Formula	System	Method	Remark	Result
CsCl-type LuIr	-	GGA-PBEsol	doubtful	DOS near E_F (about ±0.4 eV) 0.305 states/eV per atom
BiSbSTe2	Pb atom occupying a Bi lattice site (Pb_{Bi}) in a sheet, 1 out of 4	GGA-PBE	doubtful: the moment doesn't fit the electron count, so bands are partly filled on this k-mesh	net magnetic moment of the simulation cell (spin only) 0.727 μB; maximum local spin moment 0.063 μB